Calculated properties

Within DFT-r2SCAN, a near-interface V_O for SiO2 on polar 4H-SiC faces, model 3 (2.3 Å into amorphous SiO2 from interface 2, C face (000-1) of 4H-SiC against SiO2, site bonded to 2 Si, EF at the 4H-SiC VBM, O2 molecule reference) (remark: one site in one model; not checked against measurements) is found to have a defect formation energy E_f for q = +2 of 6.86 eV, a defect formation energy E_f for q = +1 of 6.55 eV and a defect formation energy E_f for q = 0 of 5.44 eV. Within RPBE//rev-vdW-DF2, CH2CHCH2 on CO/Ir(211) at a precoverage of 7.3 CO/nm² (lateral cell area: 1.09 nm²) (remark: the same calculation in rev-vdW-DF2 missed its lab check on clean surfaces; the layer rearranges into a higher form than its reference, and a lower one may exist; the layer has a lower arrangement that the search missed) is found to have an energy of formation from CH4(g) and H2(g) of 3.25 eV and a ΔE_ads relative to the clean surface (positive = weaker adsorption) of 1.38 eV. Within DFT-HSE06, O interstitial near the amorphous Al2O3/amorphous InGa3Zn2O8 interface (amorphous InGa3Zn2O8 layer, 6.9 Å away from interface 2, bonded to 2 oxygen when the charge is +2, and to 1 gallium and 2 indium when it is -2, Fermi level at the top of the valence band of amorphous InGa3Zn2O8, with respect to O2 molecules) (remark: one site in one model; not checked against measurements) is found to have a defect formation energy E_f for q = +2 of -1.52 eV, a defect formation energy E_f for q = +1 of -0.32 eV and a defect formation energy E_f for q = 0 of 1.24 eV. Within optB88-vdW//rev-vdW-DF2, SiH3SiH2SiH2 adsorbed on Co/Si-terminated CoSi(100) precovered with 0.6 iPr-dad per nm² (1.56 nm² cell, iPr-dad: 1,4-diisopropyl-1,4-diazabutadiene) (remark: the same calculation in rev-vdW-DF2 missed its lab check on clean surfaces; an adsorbed state may be short-lived) is found to have an energy of formation from SiH4(g) and H2(g) of -3.05 eV.